DFT results

At the r²SCAN level, Er4Pd3Cu (space group Pmm2) shows a calculated density of 10.31 g/cc, a formation energy with respect to competing phases of -1 meV per atom and a N(E_F) of 0.59 per eV per atom.
At the r²SCAN+rVV10 level, Sb3AsTe6 (space group Pmc21) shows a calculated density of 6.11 g/cc, a formation energy with respect to competing phases of 40 meV per atom and an E_coh of 2.70 eV/atom.
At the r²SCAN level, BaCa2In6O12 (space group P-6) shows a calculated density of 6.60 g/cc, a formation energy with respect to competing phases of -5 meV per atom and an E_coh of 4.84 eV/atom.
According to r²SCAN, GdCu2O4 (space group C2/c) has a calculated density of 7.43 g/cc, a formation energy with respect to competing phases of -63 meV per atom and an E_coh of 5.17 eV/atom.
At the r²SCAN+rVV10 level, Ag16PdSn7Te16Se8 (space group Pm) shows a calculated density of 6.09 g/cc, a formation energy with respect to competing phases of 88 meV per atom, an E_coh of 3.07 eV/atom and a N(E_F) of 0.11 per eV per atom.
According to r²SCAN, Sr3Ga3N5 (space group P-1) has a calculated density of 5.34 g/cc, a formation energy with respect to competing phases of -2 meV per atom and an E_coh of 4.21 eV/atom. Measurements on it find a density of 5.322 g/cm³ (triclinic, X-ray density).
According to r²SCAN, PrNi5 (space group P6/mmm) has a calculated density of 8.67 g/cc, a formation energy with respect to competing phases of -35 meV per atom and a N(E_F) of 0.72 per eV per atom. When it is measured, the density is 8.55 g/cm³ (CaCu5 type, X-ray density from lattice constants).
According to r²SCAN, LiPd2Cu (space group P4/mmm) has a calculated density of 8.99 g/cc, a formation energy with respect to competing phases of -20 meV per atom, an E_coh of 3.72 eV/atom and a N(E_F) of 0.28 per eV per atom.
At the r²SCAN level, Er3Si5 (space group P-62m) shows a calculated density of 7.03 g/cc, a formation energy with respect to competing phases of 10 meV per atom and a N(E_F) of 0.31 per eV per atom.
At the r²SCAN level, Ac2Au3Zn (space group Fmmm) shows a calculated density of 11.85 g/cc, a formation energy with respect to competing phases of -8 meV per atom, an E_coh of 3.97 eV/atom and a N(E_F) of 0.48 per eV per atom.
At the r²SCAN level, TaNb5C6 (space group C2/m) shows a calculated density of 8.84 g/cc, a formation energy with respect to competing phases of 9 meV per atom, an E_coh of 7.78 eV/atom and a N(E_F) of 0.33 per eV per atom.
At the r²SCAN level, Nb5Si3N (space group P63/mcm) shows a calculated density of 7.14 g/cc, an E_coh of 6.52 eV/atom and a N(E_F) of 0.35 per eV per atom.
According to r²SCAN+D4, TiS3 (space group P21/m) has a calculated density of 3.20 g/cc and a formation energy with respect to competing phases of -21 meV per atom. Experimentally, it has a density of 3.25 g/cm³ (x-ray).
According to r²SCAN, Ni3Si4 (space group R-3m) has a calculated density of 5.36 g/cc, a formation energy with respect to competing phases of 47 meV per atom, an E_coh of 5.03 eV/atom and a N(E_F) of 0.30 per eV per atom.
At the r²SCAN+rVV10 level, rock-salt ZnO (space group Fm-3m) shows a calculated density of 7.02 g/cc, a formation energy with respect to competing phases of 76 meV per atom and an E_coh of 3.86 eV/atom. When it is measured, the density is 6.91 g/cm³ (rock salt). When ZnO (P63mc) is measured, the cohesive energy is 3.8 eV per atom (heat of atomization, solid oxide).
At the r²SCAN level, Bi3(TeO6)(BO3) (space group P63) shows a calculated density of 7.67 g/cc, a formation energy with respect to competing phases of -25 meV per atom and an E_coh of 4.47 eV/atom.
At the r²SCAN level, Ho2Rh3Si5 (space group Ibam) shows a calculated density of 8.01 g/cc, a formation energy with respect to competing phases of -20 meV per atom and a N(E_F) of 0.37 per eV per atom.
According to r²SCAN, Lu2ZrO5 (space group Cmcm) has a calculated density of 7.24 g/cc, a formation energy with respect to competing phases of 37 meV per atom and an E_coh of 7.36 eV/atom.
According to r²SCAN, Lu4Hf3O12 (space group P-1) has a calculated density of 9.94 g/cc, a formation energy with respect to competing phases of -15 meV per atom and an E_coh of 7.56 eV/atom.
At the r²SCAN level, Ca7MgNb8F48 (space group P-1) shows a calculated density of 2.97 g/cc, a formation energy with respect to competing phases of 31 meV per atom and an E_coh of 5.32 eV/atom.
According to r²SCAN+rVV10, AuIn31Te16Se32 (space group Cm) has a calculated density of 5.16 g/cc, a formation energy with respect to competing phases of 34 meV per atom, an E_coh of 3.20 eV/atom and a N(E_F) of 0.00 per eV per atom.
According to r²SCAN, Ni4Nb2O9 (space group Pbcn) has a calculated density of 5.96 g/cc, a formation energy with respect to competing phases of 10 meV per atom and an E_coh of 5.79 eV/atom.
According to r²SCAN, Nb18ZnSi6C5 (space group C2/m) (no spin) has a calculated density of 7.33 g/cc, an E_coh of 6.69 eV/atom and a N(E_F) of 0.39 per eV per atom.
At the r²SCAN+U level, Ca8Mo15O32Se (space group P1) shows a calculated density of 5.16 g/cc and a formation energy with respect to competing phases of 102 meV per atom.